Calculated properties

Compound  Symmetry  Theory  K_0 [GPa]
MnFe₄Ni  Amm2  PBEsol  150
K₃ScH₂F₄  C2/m  PET-MAD-S 1.6 (machine-learned potential)  28
Mg₂Sc₂Ir₄B  I4/mmm  SevenNet-0 (machine-learned potential)  175
Ba₃Cu₆SiGe₂  C2/m  SevenNet-l3i5 (machine-learned potential)  56